DFT results

When a (001)-oriented SrMoO₃/P4mm-KNbO₃/SrMoO₃ heterostructure with SrO-terminated electrodes under short-circuit boundary conditions (17 cation layers, NbO₂-terminated, cubic perovskite SrMoO₃ strained to match the film, abrupt interfaces, single domain) is calculated with r2SCAN+rVV10 (remark: not checked against measurements; sensitive to the k-mesh; carriers spilled into the film in r2SCAN+rVV10, so barriers and fields reflect a pinned band edge, not the interface; rough, as the potential in the film isn't linear), the through-thickness electric field in the film (positive along P, negative against it) is 0.0 MV/cm.

We ran TASK on r2SCAN+rVV10 geometries on a short-circuited Pt(001)/BaTiO₃(001)/Pt(001) capacitor with a tetragonal P4mm film (13 cation planes thick, ending in BaO, fcc Pt strained to fit the film, abrupt single-domain model) (remark: not checked against measurements) and found that its through-thickness electric field in the film (positive along P, negative against it) is 2.0 MV/cm.

When a w-AlN(0001) parallel-plate capacitor (VN(110) plates, shorted, V = 0) (sharp-interface monodomain model, 8 cation planes, VN (NaCl prototype, Fm-3m) strained to the film's in-plane cell) is calculated with RPBE on r2SCAN+rVV10 geometries (remark: not checked against measurements; the electrode is strained by up to 7.3%; an electrode reconstructed), the through-thickness electric field in the film (positive along P, negative against it) is -2.7 MV/cm.

When a (001)-oriented SrRuO₃/P4mm-PbTiO₃/SrRuO₃ heterostructure with RuO₂-terminated electrodes under short-circuit boundary conditions (17 cation layers, PbO-terminated, cubic perovskite SrRuO₃ strained to match the film, abrupt interfaces, single domain) is calculated with PBEsol on r2SCAN+rVV10 geometries (remark: not checked against measurements; a band edge is near the Fermi level in r2SCAN+rVV10, so carriers may spill into the film), the through-thickness electric field in the film (positive along P, negative against it) is -3.6 MV/cm.

We ran r2SCAN+rVV10 on a shorted ferroelectric capacitor with P4mm PbTiO₃(001) meeting the terminal Co plane of CoAl(001) at both interfaces (thickness 17 cation planes, terminated by PbO, CoAl in the CsCl structure strained to match the ferroelectric, abrupt junctions, single-domain state) (remark: not checked against measurements; sensitive to spin; carriers spilled into the film in r2SCAN+rVV10, so barriers and fields reflect a pinned band edge, not the interface) and found that its through-thickness electric field in the film (positive along P, negative against it) is -2.4 MV/cm.

We ran PBEsol on r2SCAN+rVV10 geometries on a wurtzite AlN(0001) thin-film capacitor with its top and bottom Ir(110) electrodes shorted together (8-cation-layer film, fcc Ir electrodes strained to the film's lattice, monodomain, sharp interfaces) (remark: not checked against measurements) and found that its through-thickness electric field in the film (positive along P, negative against it) is -2.7 MV/cm.

When a ferroelectric Pca2_1 Hf₀.₅Zr₀.₅O₂(001) film sandwiched between N-terminated NbN(111) electrodes under short-circuit conditions (8 cation monolayers, chemically ordered, rocksalt NbN epitaxially strained to the ferroelectric, atomically sharp interfaces, monodomain, P referenced to the Fm-3m fluorite phase) is calculated with LDA on r2SCAN+rVV10 geometries (remark: not checked against measurements; an electrode reconstructed), the through-thickness electric field in the film (positive along P, negative against it) is 7.2 MV/cm.

When a wurtzite ZnO(0001) thin-film capacitor with its top and bottom Au(111) electrodes shorted together (8-cation-layer film, fcc Au electrodes strained to the film's lattice, monodomain, sharp interfaces) is calculated with RPBE on r2SCAN+rVV10 geometries (remark: not checked against measurements; an electrode reconstructed; carriers spilled into the film in r2SCAN+rVV10, so barriers and fields reflect a pinned band edge, not the interface), the through-thickness electric field in the film (positive along P, negative against it) is -2.7 MV/cm.

When (0001)-oriented wurtzite-type Al₀.₆₇Sc₀.₃₃N between Ti-terminated TiB₂(0001) electrodes at zero bias (film thickness: 8 cation planes, alloy order: zigzag minority-cation chains, electrodes: AlB₂-type TiB₂ strained to the film, interfaces: abrupt, single domain) is calculated with LDA on r2SCAN+rVV10 geometries (remark: not checked against measurements; the electrode is strained by up to 6.8%; sensitive to spin), the through-thickness electric field in the film (positive along P, negative against it) is 5.6 MV/cm.

When a wurtzite Al₀.₆₇Sc₀.₃₃N(0001) thin-film capacitor with its top and bottom Al(111) electrodes shorted together (12-cation-layer monodomain film, zigzag-chain ordering of the minority cation, abrupt interfaces, face-centered cubic aluminum strained to match) is calculated with RPBE on r2SCAN+rVV10 geometries (remark: not checked against measurements; an electrode reconstructed), the through-thickness electric field in the film (positive along P, negative against it) is 0.7 MV/cm.

When a shorted capacitor of polar (Pca21) ZrO2 (001) between Ir(111) electrodes (8 cation planes thick, fcc Ir strained to fit the film, abrupt single-domain model, polarization counted from cubic fluorite) is calculated with r2SCAN+rVV10 (remark: not checked against measurements; the electrode is strained by up to 6.2%), the through-thickness electric field in the film (positive along P, negative against it) is -1.7 MV/cm.

When (0001)-oriented wurtzite AlN between short-circuited nitrogen-terminated TiN(111) electrodes (sharp-interface monodomain model, 8 cation planes, TiN (NaCl prototype, Fm-3m) strained to the film's in-plane cell) is calculated with PBEsol on r2SCAN+rVV10 geometries (remark: not checked against measurements; an electrode reconstructed; sensitive to the k-mesh), the through-thickness electric field in the film (positive along P, negative against it) is 2.1 MV/cm.

We ran LDA on r2SCAN+rVV10 geometries on a ferroelectric Pca2_1 ZrO₂(001) film sandwiched between Ti-terminated TiN(111) electrodes under short-circuit conditions (NaCl-type TiN strained onto a film of 8 cation planes, sharp-interface monodomain model, polarization relative to the cubic CaF₂-type structure) (remark: not checked against measurements; a band edge is near the Fermi level in r2SCAN+rVV10, so carriers may spill into the film) and found that its through-thickness electric field in the film (positive along P, negative against it) is -2.7 MV/cm.

We ran RPBE on r2SCAN+rVV10 geometries on a shorted capacitor of polar (Pca21) ZrO2 (001) between Ta-ended TaC(111) electrodes (8 cation planes thick, rock-salt TaC strained to fit the film, abrupt single-domain model, polarization counted from cubic fluorite) (remark: not checked against measurements) and found that its through-thickness electric field in the film (positive along P, negative against it) is 3.2 MV/cm.

When a short-circuited capacitor of tetragonal P42/nmc ZrO₂(100) with Si-terminated CoSi₂(001) electrodes (8 cation planes thick, clamped to the polar phase's lattice, pseudocubic indices, fourfold axis in the plane along the polar phase's long axis, fluorite-type CoSi2 strained to fit the film, abrupt single-domain model) is calculated with r2SCAN+rVV10 (remark: not checked against measurements; the film's middle turned polar), the electric field across the film thickness (magnitude) is 0.1 MV/cm.

We ran PBEsol on r2SCAN+rVV10 geometries on a (001)-oriented LaNiO₃/P4mm-BaTiO₃/LaNiO₃ heterostructure with NiO₂-terminated electrodes under short-circuit boundary conditions (17 cation layers, BaO-terminated, cubic perovskite LaNiO₃ strained to match the film, abrupt interfaces, single domain) (remark: not checked against measurements; sensitive to spin; a band edge is near the Fermi level in r2SCAN+rVV10, so carriers may spill into the film) and found that its through-thickness electric field in the film (positive along P, negative against it) is -1.6 MV/cm.

When (0001)-oriented wurtzite GaN between short-circuited carbon-terminated TaC(111) electrodes (t = 8 cation layers, B1 TaC strain-matched to the film, single-domain state) is calculated with PBEsol on r2SCAN+rVV10 geometries (remark: not checked against measurements; an interface reacted), the through-thickness electric field in the film (positive along P, negative against it) is 4.4 MV/cm.

We ran RPBE on r2SCAN+rVV10 geometries on a short-circuited Cr(001)/PbTiO₃(001)/Cr(001) capacitor with a tetragonal P4mm film (monodomain ferroelectric of 17 cation planes with TiO₂ terminations, bcc chromium epitaxially strained to it, atomically sharp interfaces) (remark: not checked against measurements; carriers spilled into the film in r2SCAN+rVV10, so barriers and fields reflect a pinned band edge, not the interface) and found that its through-thickness electric field in the film (positive along P, negative against it) is -1.4 MV/cm.

When (0001)-oriented wurtzite-type Ga₀.₆₇Sc₀.₃₃N between N-terminated WN(0001) electrodes at zero bias (film thickness: 8 cation planes, alloy order: zigzag minority-cation chains, electrodes: NiAs-type WN strained to the film, interfaces: abrupt, single domain) is calculated with r2SCAN+rVV10 (remark: not checked against measurements; an electrode reconstructed), the through-thickness electric field in the film (positive along P, negative against it) is -2.6 MV/cm.

When the W/o-Hf₀.₅Zr₀.₅O₂/W stack in short circuit ((001)-oriented Pca2_1 film, (110)-oriented metal) (8 cation layers thick, ordered alloy, bcc W strained to match the film, abrupt interfaces, single domain, polarization relative to cubic fluorite, 1/2 extra H per outermost cation at the top interface, P pointing toward that interface) is calculated with PBEsol on r2SCAN+rVV10 geometries (remark: not checked against measurements), the through-thickness electric field in the film (positive along P, negative against it) is 0.8 MV/cm.

When a shorted capacitor of monoclinic (P21/c) HfO2 (001) between W(110) electrodes (8 cation planes thick, clamped to the polar phase's lattice, twofold axis a along the polar phase's long axis, bcc W strained to fit the film, abrupt single-domain model) is calculated with RPBE on r2SCAN+rVV10 geometries (remark: not checked against measurements), the electric field across the film thickness (magnitude) is 0.1 MV/cm.

We ran r2SCAN+rVV10 on a shorted capacitor of tetragonal (P4mm) PbZr0.5Ti0.5O3 (001) between SrO-ended SrRuO3(001) electrodes (17 cation planes thick, ending in (Zr,Ti)O2, ordered alloy, cubic perovskite SrRuO3 strained to fit the film, abrupt single-domain model) (remark: not checked against measurements; sensitive to spin; a band edge is near the Fermi level in r2SCAN+rVV10, so carriers may spill into the film) and found that its through-thickness electric field in the film (positive along P, negative against it) is -6.1 MV/cm.

When a shorted capacitor of wurtzite AlN (0001) between Au(111) electrodes (8 cation planes thick, fcc Au strained to fit the film, abrupt single-domain model) is calculated with TASK on r2SCAN+rVV10 geometries (remark: not checked against measurements; the electrode is strained by up to 6.6%), the through-thickness electric field in the film (positive along P, negative against it) is -6.7 MV/cm.

We ran TASK on r2SCAN+rVV10 geometries on a shorted capacitor of polar (Pca21) HfO2 (111) between Ir(111) electrodes (6 cation planes thick, fcc Ir strained to fit the film, abrupt single-domain model, polarization counted from cubic fluorite) (remark: not checked against measurements) and found that its through-thickness electric field in the film (positive along P, negative against it) is 1.0 MV/cm.